DFT results

crystal, symmetry, functional, remark, highest optical phonon frequency at Γ [cm^-1]
GaNiV, P6_3/mmc, MACE-MPA-0 (machine-learned potential), without LO-TO splitting, 229
Zn5Hf4Sc, P4/mmm, PET-OMat-S (machine-learned potential), without LO-TO splitting, 210